compound, space group, system, functional, "formation energy of a 5 nm particle, from slabs that a learned potential relaxed and DFT didn't [eV per atom]"
polar corundum gallium ferrite, -, -, "r2SCAN+U, with faces that a learned potential relaxed and DFT didn't", -1.781
IrZn, "P-6m2, #187", face: (0 0 1), "PBEsol, with faces that a learned potential relaxed and DFT didn't", 0.080
α-ferric oxide, -, -, "PBEsol, with faces that a learned potential relaxed and DFT didn't", -1.188
Pd6S, P-3m1, -, "r2SCAN, with faces that a learned potential relaxed and DFT didn't", 0.113
Ga7As5Se3, "P213, #198", -, "r2SCAN+rVV10, with faces that a learned potential relaxed and DFT didn't", -0.371
LiSr2SiCl, P63/mmc, -, "r2SCAN+rVV10, with faces that a learned potential relaxed and DFT didn't", -1.063
Fe5Sn2B, "I4/mcm, #140", -, "r2SCAN, with faces that a learned potential relaxed and DFT didn't", 0.324
Lu2YC, P63mc, -, "r2SCAN+D4, with faces that a learned potential relaxed and DFT didn't", -0.104
iridium, "C2/m, #12", -, "r2SCAN, with faces that a learned potential relaxed and DFT didn't", 0.393
La3Nb3O11, "Pnnn, #48", -, "r2SCAN, with faces that a learned potential relaxed and DFT didn't", -3.160
ErCu2Al3, "P6/mmm, #191", -, "r2SCAN, with faces that a learned potential relaxed and DFT didn't", -0.273
Sc4In2N3, "P-3m1, #164", -, "r2SCAN, with faces that a learned potential relaxed and DFT didn't", -1.400